DFT results

crystal, case, method, remark, maximum zone-center phonon frequency (no LO-TO splitting) [cm-1]
cubic tantalum(IV) carbide, "-2.4% biaxial strain in (001), no Poisson relaxation", PBE, without LO-TO splitting, 621